DFT results

Crystal & Case & Functional & Remark & Result \\
\hline
bare wurtzite ZnO(10-10) & ligand transfer O* + TiF4 → O-TiF3* + F*, which hands F to a top Zn atom (originally bonded to 3 O), 1.34 nm² cell & r²SCAN+rVV10 & - & zero-point energy contribution to the adsorption energy prior to reaction 0.03 eV \\
hydroxylated hexagonal La2O3(0001), with 10.0 OH per nm² & reaction O-H* + O-HfCl3* → (O)2HfCl2* + HCl (later ligand exchange; following O-H* + HfCl4 → O-HfCl3* + HCl; the grafted Hf is bonded to one O and two OH of the surface), 1.20 nm² cell & r²SCAN+rVV10 & the saddle may be that of another motion & q$_{Bader}$ of the reacting O atom at the TS -1.33 e; q$_{Bader}$ of the reacting H atom at the TS 0.33 e; q$_{Bader}$ of the reacting Hf atom at the TS 2.54 e; q$_{Bader}$ of the reacting Cl atom at the TS -0.31 e \\
gas-phase dissociative ionization e⁻ + ZrF4(SMe2) → ZrF4 + Me2S⁺ + 2 e⁻ & - & PBE0-D3(BJ)//ωB97X-D3(BJ) & not checked against measurements & thermochemical threshold at 0 K 9.15 eV \\
dipolar dissociation (DD) channel e⁻ + IrFCl$_{2}$ → Cl⁻ + [IrFCl]⁺ + e⁻ (gas phase) & - & ωB97M-V//ωB97X-D3(BJ) & not checked against measurements & thermochemical threshold at 0 K 9.12 eV \\
Ru(C$_{2}$H$_{4}$)(CO)$_{2}$⁺ + CO + 2e⁻ channel in electron ionization of gas-phase Ru(C$_{2}$H$_{4}$)(CO)$_{3}$ & - & ωB97M-V//ωB97X-D3(BJ) & not checked against measurements; far from the other functionals & thermochemical threshold at 0 K 8.42 eV \\
amorphous indium gallium zinc oxide with an atomic ratio of In:Ga:Zn = 1:2:1 & O atom (neighbours Ga at 1.84 Å (which has 4 O), In at 2.14 Å (4 O), In at 2.26 Å (5 O)), undefected host, quenched structure no. 2, broadening width 1 eV, energies corrected to reproduce the experimental peak in ZnO & r²SCAN with half a core hole & such values missed their lab check; a learned potential made the glass & O K-edge XANES onset energy at σ = 0.25 Mb 532.12 eV; intensity-weighted mean energy of the O K-edge absorption (528–548 eV) 538.41 eV; E$_{peak}$ (O K-edge XAS, peak 1 of 2) 533.5 eV; position of the 2nd of 2 oxygen K-edge absorption peaks 537.9 eV \\
a free-standing (101) film of 8 cation layers cut from polar orthorhombic (Pca21) Hf0.5Zr0.5O2 & polar axis c, Hf and Zr in alternate planes, with 1 H2O taken up on each face per 37 Å² cell & one-shot HSE06 on r²SCAN+rVV10 orbitals and geometries & not checked against measurements; it may have no barrier to the lower form; sensitive to the arrangement of H; only metastable; the k-mesh can miss a band edge & electron affinity (EA) based on the bulk conduction band edge, on the face with positive polarisation charge 1.01 eV; EA (bulk band edge, negative polar face) 2.91 eV \\
NiF adsorbed on Si-terminated NiSi2(111) & - & r²SCAN+rVV10//rev-vdW-DF2 & the same calculation in rev-vdW-DF2 missed its lab check & energy of formation from Ni(s), HF(g) and H$_{2}$(g) -0.18 eV \\